crystal & symmetry & case & theory & average outward movement of the atoms coordinating the defect site [Å] & maximum displacement of a host atom from its unrelaxed position [Å] \\
\hline
Co2Pt & Pnma, No. 62 & neutral Co antisite on the Pt site, 24-atom cell & DFT (r2SCAN) & -0.067 & 0.106 \\
BiNaO6Sc2 & R3, No. 146 & neutral O vacancy (4-fold site), 40-atom cell & DFT (r2SCAN) & 0.210 & 0.409 \\
Se10Ti4Zr & P-3m1, No. 164 & neutral Ti vacancy (site 1 of 2), 45-atom cell & r2SCAN+D3(BJ) & -0.099 & 0.163 \\
Fe3Pd5 & Cmmm & neutral Pd vacancy (site 1 of 3), 32-atom cell & DFT (r2SCAN) & -0.042 & 0.056 \\
Al6As4GaP3 & P-1, No. 2 & neutral Ga antisite on the As site (next to 4 Al and 2 Ga), 28-atom cell & DFT (r2SCAN) & 0.145 & 0.276 \\
B3N2P & C222, No. 21 & neutral N vacancy (site 1 of 3), 72-atom cell & hybrid DFT (HSE06) & 0.132 & 0.241 \\
Al2O6SnZn & R3, No. 146 & neutral O vacancy (site 1 of 2), 40-atom cell & DFT (r2SCAN) & -0.073 & 0.326 \\
Na2CdMnCl6 & R3 & neutral Na vacancy (site 1 of 2), 30-atom cell & DFT (r2SCAN) & 0.027 & 0.214 \\
CmPd3 & Pm-3m, No. 221 & neutral Cm vacancy, 32-atom cell & DFT-PBEsol & -0.069 & 0.069 \\
AlCCrZr & P-6m2, No. 187 & neutral Al vacancy (18-fold site), 32-atom cell & DFT (r2SCAN) & 0.004 & 0.068 \\
InMg12Sn3 & P4/mmm, No. 123 & neutral Mg vacancy (site 5 of 5), 32-atom cell & DFT (r2SCAN) & -0.042 & 0.144 \\
IrMoNbZr & F-43m, No. 216 & neutral Zr antisite on the Ir site, 32-atom cell & DFT (r2SCAN) & 0.059 & 0.064 \\
Ge2Si5Sn & Pmm2, No. 25 & neutral Si vacancy (next to 2 Ge and 2 Si), 32-atom cell & DFT (r2SCAN) & -0.084 & 0.155 \\
Cl6In2KLa & R3, No. 146 & neutral Cl vacancy (site 2 of 2), 30-atom cell & hybrid DFT (HSE06) & -0.400 & 1.091 \\
MgS4Se2Zn5 & P3m1, No. 156 & neutral Zn vacancy (site 5 of 5), 36-atom cell & DFT (r2SCAN) & 0.028 & 0.087 \\
Ge2Mo2Ru3Si3 & P2/m, No. 10 & neutral Si vacancy (next to 2 Ge, 4 Mo, 4 Ru and 4 Si), 30-atom cell & DFT (r2SCAN) & -0.041 & 0.157 \\